DFT results

## Mg₄GeSiO₈ (F4̄3m)
PBE results
theoretical smallest valence-to-conduction band gap at the same k-point: 4.010 eV

## rock-salt TiN (Fm-3m), -1.5% biaxial strain in the (110) plane
RPBE results
electronic density of states near the Fermi level (within about 0.2 eV): 0.412 states/eV per atom
mean Fermi velocity ⟨v_F⟩: 7.141 10⁵ m/s

## B₃Al₂P₅ (C2)
PBE results
formation enthalpy: -0.33 eV/atom

## SnSi₇C₈ (P3m1)
PBE results
lattice constant a: 3.157 Å
c lattice constant: 20.74 Å
volumetric mass density: 3.817 g/cm^3
⟨d_NN⟩: 1.904 Å

## Hf5C2N3 (R-3m)
LAK results
electronic density of states near the Fermi level (within about 0.2 eV): 0.209 states/eV per atom

## MgCaCl4, sheet
HSE06 results
theoretical VBM–CBM gap: 7.22 eV

## Y₃LuO₆ (R3), +1.2% biaxial strain in the (0001) plane
PBEsol results
electron band mass: 0.45 m₀

## CeOTe (F4̄3m)
r2SCAN+D3(BJ) results
formation enthalpy: -1.35 eV/atom

## TiMo₇ (C2/m), -1% uniaxial strain along [001]
EAM (force field) results
strain energy per atom: 1.384 meV per atom
longitudinal stress in uniaxial tension (+) or compression (−): -2.879 GPa

## Sr₂AlTaO₆ (P4/mmm), at 6 GPa
MACE-MPA-0 (machine-learned potential) results
V/N: 12.0 Å³ per atom

## RuGe2 (Cmce), -2% biaxial strain in the (001) plane
PET-MAD-S 1.6 (machine-learned potential) results
V/N: 15.7 Å³ per atom

## LaYGa₂O₆ (R32), at 15 GPa
PBE results
lattice constant a: 5.421 Å
c lattice constant: 12.88 Å
volumetric mass density: 7.038 g/cm^3
⟨d_NN⟩: 2.011 Å

## Hf2ZrNbO8 (P2)
PBE results
formation enthalpy: -3.23 eV/atom

## Pt₃NiSi₄ (Pm)
PBEsol results
remark: doubtful: it includes the strain energy of another functional's geometry
formation enthalpy: -0.67 eV/atom

## cotunnite-type CaH₂ (Pnma), -2.4% biaxial strain in the (010) plane
PBE results
static dielectric constant κ: 11.2

## K₂SeCl₃I₃ (R3m), at 2 GPa
PBEsol results
lattice constant a: 7.379 Å
c lattice constant: 17.27 Å
volumetric mass density: 3.941 g/cm^3
⟨d_NN⟩: 2.777 Å
mean K-site bond distance (CN = 12): 3.639 Å